Simulation summary

[r²SCAN] D019 Ni3Al: mean Bader charge (Ni) = -0.68 e, mean Bader charge (Al) = 2.03 e
[r2SCAN+rVV10] C14H18O12S2Zn [P-1]: electrons per atom (filled shells, O 2p) = 4.8, band centre from the valence band top (filled shells, O 2p) = -4.30 eV, electrons per atom (filled shells, S 3p) = 2.4, band centre from the valence band top (filled shells, S 3p) = -5.08 eV
[r2SCAN+rVV10] MnCrS4 [C2/m]: elastic constant (C11) = 54.9 GPa, elastic constant (C12) = 38.1 GPa, elastic constant (C13) = 36.5 GPa, elastic constant (C22) = 132 GPa, elastic constant (C23) = 29.6 GPa, elastic constant (C33) = 113 GPa
[r2SCAN+rVV10] triclinic C12H13N3O [P-1]: bulk over shear modulus = 2.24, longitudinal sound speed = 3.79 km/s, transverse sound speed = 2.00 km/s, mean sound speed = 2.24 km/s, Debye temperature = 322 K, minimum lattice thermal conductivity = 1.0 W/(m K)
[r²SCAN] orthorhombic Hf3Ti2Zn3 [Immm]: elastic constant (C44) = 25.1 GPa, elastic constant (C55) = 85.6 GPa, elastic constant (C66) = 83.9 GPa
[r²SCAN] monoclinic Gd4Ni6Al23 [C2/m]: states at the Fermi level = 0.25 per eV per atom
[r2SCAN+rVV10] tetragonal AgCu2NbSe4 [P-42m]: distance to the next valence band = 0.00 eV
[r²SCAN] monoclinic KB21H18 [C2]: nearest neighbours (B–H) = 1.17 Å, nearest neighbours (B–B) = 1.74 Å, nearest neighbours (K–H) = 2.74 Å
[r²SCAN] Ti3Co4Cu [R-3m]: elastic constant (C11) = 285 GPa, elastic constant (C12) = 114 GPa, elastic constant (C13) = 105 GPa, elastic constant (C33) = 283 GPa, elastic constant (C44) = 74.0 GPa, elastic constant (C14) = -16.8 GPa
[r²SCAN] orthorhombic CaCu2GaAl [Imm2]: mean Bader charge (Ca) = 1.38 e, mean Bader charge (Cu) = -0.81 e, mean Bader charge (Ga) = -0.99 e, mean Bader charge (Al) = 1.23 e
[r²SCAN] orthorhombic Sc3VC4 [Immm]: states at the Fermi level per eV per atom of its element (Sc 3d) = 0.27, states at the Fermi level per eV per atom of its element (V 3d) = 0.99, states at the Fermi level per eV per atom of its element (C 2p) = 0.18
[r²SCAN] tetragonal Co4AgGa5 [P4/mmm]: reflectance (450 nm) = 43 %, reflectance (550 nm) = 46 %, reflectance (633 nm) = 51 %, reflectance (650 nm) = 52 %
[r²SCAN] orthorhombic HfVCr [Imma]: net magnetic moment = 0.00 μB/atom
[r²SCAN] CaCu5-type LaNi5 [P6/mmm]: field gradient Vzz (La) = 6.95 ×10²¹ V/m², field gradient's asymmetry (La) = 0.00, quadrupole coupling size (La) = 34.6 MHz, highest NQR line (La) = 7.42 MHz
[r2SCAN+rVV10] Bi3As [Pmm2]: reflectance (450 nm) = 75 %, reflectance (550 nm) = 76 %, reflectance (633 nm) = 73 %, reflectance (650 nm) = 72 %
[r²SCAN] orthorhombic Sr4Zn3Si [Pmm2]: field gradient Vzz (Si) = -1.91 ×10²¹ V/m², field gradient's asymmetry (Si) = 0.17